First-principles data

Heusler AlMnRh2 / DFT (r2SCAN) / compression modulus: 198 GPa
Zn3Hg3Se2S4 (space group P-4m2) / r²SCAN+rVV10 / compression modulus: 67 GPa
MgCaN (space group R-3m) / DFT (r2SCAN) / compression modulus: 66 GPa
Hf5Mg3N8 (space group R-3m) / DFT (r2SCAN) / compression modulus: 224 GPa
VFeO3 (space group R3c) / r²SCAN+U / compression modulus: 219 GPa
IrCuO2 (space group R-3m) / DFT (r2SCAN) / compression modulus: 197 GPa
ScY2Rb3Se3S3 (space group Cm) / DFT (r2SCAN) / compression modulus: 44 GPa
Be5HgI12 (space group C2) / DFT (r2SCAN) / compression modulus: 8 GPa
Li4Al3Te6I (space group R3) / DFT (r2SCAN) / compression modulus: 28 GPa
BPH6 (space group R3) / r²SCAN+rVV10 / compression modulus: 7 GPa
LiSiB6 (space group Imma) / r²SCAN+rVV10 / compression modulus: 164 GPa
Hf3O (space group R-3c) / DFT (r2SCAN) / compression modulus: 158 GPa
copper(II) molybdate-III / r²SCAN+U / compression modulus: 110 GPa; vs lab value: bulk modulus = 62 GPa (α, powder, third-order Birch-Murnaghan fit, B0' = 5.1, high-pressure XRD)
MgRhIn (space group P42/mmc) / DFT (r2SCAN) / compression modulus: 97 GPa
AlCrVTi (space group F-43m) / DFT (r2SCAN) / compression modulus: 121 GPa
Ti2Tl6O6S (space group P21/m) / r²SCAN+rVV10 / compression modulus: 22 GPa